DFT (LDA) gives As2 In5 P3 (space group R3m) a cell volume per atom of 26.0 Å^3/atom.

DFT-r2SCAN gives Ca1 O6 Te1 Ti1 (space group P312) a directionally averaged hole effective mass (harmonic mean) of 5.563 m_e.

DFT-HSE06 predicts that As2 Ga5 In1 P4 (space group P3m1) has a cell volume per atom of 22.1 Å^3/atom.

MACE-MPA-0 (machine-learned potential) gives Ga1 Hf1 Se1 (space group P4/nmm) an incompressibility of 99 GPa.

DFT-HSE06 gives Al2 In1 N3 (space group Imm2) (+3.6% biaxial strain in the (001) plane) a calculated minimum direct band gap of 2.955 eV.

DFT-r2SCAN predicts that Pb1 S2 Sn1 (space group C2/m) has a cell volume per atom of 25.6 Å^3/atom.

DFT-PBEsol gives Al1 Ga2 P1 Sb2 (space group I-4m2) (on the lattice of Ga2AlAsSb2) an electronic density of states near the Fermi level (within about 0.2 eV) of 0.387 states/eV per atom.

DFT-r2SCAN gives Ta2VC3 (space group P4/nmm) (on the lattice of Ta2NbC3) an average nearest-neighbor distance of 2.144 Å and an avg. NN distance at the V site (6 neighbors) of 2.205 Å.

DFT-r2SCAN predicts that In2Al3N5 (space group R3m) (at 15 GPa) has a lattice parameter a of 3.170 Å, a cell length c of 39.69 Å, a D_calc of 5.490 g/cm^3, an average nearest-neighbor distance of 1.886 Å, a shortest Al–neighbor distance in the first coordination shell of 1.813 Å and a first-shell Al bond distance (max.) of 1.919 Å.

DFT-r2SCAN predicts that Cu4 Rh1 Ta1 (space group F-43m) has a heat of formation of -0.15 eV atom⁻¹.

DFT-r2SCAN gives S1 Se1 Zn2 (space group P-4m2) (+1.6% biaxial strain in the (001) plane) (remark: without LO-TO splitting) a highest-frequency Γ mode without LO–TO splitting of 310 cm-1.

DFT-r2SCAN gives Co2 Fe1 Ga1 In3 (space group C2/m) (remark: doubtful) an average nearest-neighbor distance around In (CN = 6) of 2.664 Å and an average nearest-neighbor distance around Ga (CN = 6) of 2.639 Å.